First-principles data

crystal	system	method	farthest excursion of the struck atom (after a recoil of 29.7 eV) [Å]	farthest excursion of the struck atom (after a recoil of 35.7 eV) [Å]	farthest excursion of the struck atom (after a recoil of 42.8 eV) [Å]	farthest excursion of the struck atom (after a recoil of 46.9 eV) [Å]	farthest excursion of the struck atom (after a recoil of 51.4 eV) [Å]
WSe2	recoiling Se atom, 2H polytype, bonded to 3 W, 150-atom cell at 0 K, at r2SCAN+rVV10's lattice, kicked along [-0.18 -0.82 1 0.12], 50° from pointing at a bonded neighbour, on a line that passes 0.8 Å from the W atom 4.1 Å ahead	r2SCAN molecular dynamics	2.99	3.18	3.29	3.34	3.65